DFT results

[hybrid DFT (HSE06)] Mg4SSeTe2 [Cm]: computed lowest direct band-gap energy E_dir = 2.462 eV
[DD-r2SCANH] CsK3H4 [I4/mmm], at 3 GPa: computed lowest direct band-gap energy E_dir = 4.973 eV
[DFT (r2SCAN)] BaCdPt2Al [I-4m2], on the lattice of BaCdPt2In: average nearest-neighbor distance ⟨d_NN⟩ = 2.873 angstrom, ⟨d⟩ from the Al site to its 8 NNs = 2.945 angstrom
[PET-OMat-S (machine-learned potential)] HfNbRuN3 [P312]: isotropic shear modulus μ (Hill approximation) = 81.73 GPa, E_Hill = 222.4 GPa, second-order elastic constant C11 = 339.9 GPa, second-order elastic constant C12 = 194.4 GPa, second-order elastic constant C13 = 215.3 GPa, second-order elastic constant C33 = 509.8 GPa
[rVV10] BiSbOS2 [P4/nmm], +3% biaxial strain parallel to (001): lowest zone-center optical phonon frequency (negative if imaginary) = -160.3 cm⁻¹
[PET-OMat-S (machine-learned potential)] Hg2SnGeP4 [I-4], in the Hg2SnSiP4 lattice (remark: without LO-TO splitting): highest optical phonon frequency at Γ = 361 cm⁻¹
[hybrid DFT (HSE06)] AgLiIn2Se4 [I-4]: V/N = 27.3 Å³ per atom
[DFT (PBEsol)] Nb4VMo [P-3m1]: V/N = 16.4 Å³ per atom
[DFT (r2SCAN)] LaYGaSi [F-43m]: crystallographic density D_x = 5.573 g/cm3, average nearest-neighbor distance ⟨d_NN⟩ = 3.159 angstrom, a = 7.294 angstrom, ⟨d⟩ from the Si site to its 8 NNs = 3.159 angstrom
[hybrid DFT (HSE06)] Zr2As [I4/mmm], uniaxially strained by +2% along [001]: density of states within about 0.2 eV of the Fermi energy = 0.460 states/eV per atom, strain energy = 5.081 meV atom⁻¹, uniaxial normal stress (compression negative) = 4.370 GPa
[DFT (PBEsol)] MgVO3 [Cmcm]: lowest zone-center optical phonon frequency (negative if imaginary) = 89.45 cm⁻¹
[r2SCAN+SOC] Cs3K2AgSb2 [R-3m], -3% biaxial strain in the (0001) plane: V/N = 39.7 Å³ per atom
[hybrid DFT (HSE06)] MoPt3 [I4/mmm]: computed band gap = 0.00 eV
[HISS] FeCoNi2 [P4/mmm], +1% biaxial strain parallel to (001) (remark: doubtful: it relaxed to a cell whose proportions differ from the given one's by over 8%): magnetization M = 1.65 μ_B/atom
[DFT (PBEsol)] Rb2ZnGeSe4 [I-42m], -1% biaxial strain parallel to (100): lowest zone-center optical phonon frequency (negative if imaginary) = 51.53 cm⁻¹, average ε_∞ = 5.784, static refractive index n(0) averaged over directions = 2.405
[PET-OMat-S (machine-learned potential)] CaLaYAg [P4mm]: isotropic shear modulus μ (Hill approximation) = 14.59 GPa, E_Hill = 37.24 GPa, second-order elastic constant C11 = 50.17 GPa, second-order elastic constant C12 = 15.56 GPa, second-order elastic constant C13 = 21.41 GPa, second-order elastic constant C33 = 34.25 GPa